First-principles data

HSE06 + spin-orbit coupling run on antifluorite K2PtCl6 [Fm-3m], holes finished: Seebeck coefficient at 300 K (doping 1e+18 per cm³) = 735 μV/K, Seebeck coefficient at 300 K (doping 1e+19 per cm³) = 536 μV/K, Seebeck coefficient at 300 K (doping 1e+20 per cm³) = 339 μV/K, Seebeck coefficient at 300 K (doping 1e+21 per cm³) = 146 μV/K
r2SCAN + spin-orbit coupling run on C14H8Mn2N12W [P-1] finished: magnetic anisotropy constant = 0.034 MJ/m³, magnetic anisotropy energy = 0.051 meV per magnetic atom
r2SCAN run on Ag8AuF6 [P-3] finished: field gradient Vzz (Au) = 1.98 ×10²¹ V/m², field gradient's asymmetry (Au) = 0.00, quadrupole coupling size (Au) = 26.2 MHz, highest NQR line (Au) = 13.1 MHz
r2SCAN run on Ca2AuZn4Si3 [P-4m2] finished: quadrupole coupling size (Au) = 192 MHz, highest NQR line (Au) = 96.2 MHz
r2SCAN + spin-orbit coupling run on V2Mn3Ru3 [R3m] finished: magnetic anisotropy constant = -0.29 MJ/m³
r2SCAN run on amorphous BNbO4 on Si (remark: a learned potential made the glass; this method failed its lab check) finished: insulator density = 2.936 g/cm³, insulator's optical permittivity = 3.116
r2SCAN+U run on Na3Cu2IrO6 [C2/m] finished: quadrupole coupling size (Ir) = 301 MHz, highest NQR line (Ir) = 159 MHz
r2SCAN run on AgAuSe4 [P2/c], 197Au Mössbauer spectrum finished: quadrupole splitting (Au) = 2.60 mm/s, field gradient Vzz (Au) = 24.3 ×10²¹ V/m², field gradient's asymmetry (Au) = 0.23
r2SCAN+rVV10 shifted to the HSE06 gap run on CuPdCl4 [P-1] finished: refractive index at 589 nm (at 35° from b) = 2.24, refractive index at 589 nm (at 4° from c) = 2.51
r2SCAN with HSE06 band edges run on BaGe2O5 (barium digermanate) [Cmce], Al-on-Ge substitution, site 8f at 0 0.17 0.82 (remark: further charges may be stable) finished: classical barrier to nonradiative capture (electron capture at charge 0) = 0.20 eV
HSE06 run on amorphous TiO (atomic ratio Ti:O = 33.3:66.7), Ni-on-Ti substitution, mean over sites (remark: this method failed its lab check; a learned potential made the glass; the carrier often lies away from the defect) finished: transition level above valence band (-2/-3) = 3.63 eV, transition level below conduction band (-2/-3) = 0.61 eV
r2SCAN + spin-orbit coupling run on BaCoAuP [P4/nmm] finished: orbital moments (spins along c, Co) = 0.011 μB